DFT results

Task: estimate the r2SCAN meta-GGA result for PbF2 (Fm-3m).
Answer: longitudinal speed of sound 3.74 km/s and Debye temperature 229 K
In experiments on PbF2 (Fm-3m), the longitudinal speed of sound is 3.431 km/s (fluorite, 300 K, Hill average of single-crystal elastic constants, ultrasonic pulse) and the Debye temperature is 218.8 K (fluorite, single crystal, 298 K, from elastic constants, from Hill average velocities, resonance).